| formula | space group | system | method | remark | net spin on all the Co atoms [electrons] | net spin on all the Si atoms [electrons] |
|---|---|---|---|---|---|---|
| diamond cubic Si | Fd-3m | interstitial Co, charge 0, spin 1/2, about D3d symmetry | DD-PBE0 on HSE06 geometries | not HSE06's ground state | 1.10 | -0.10 |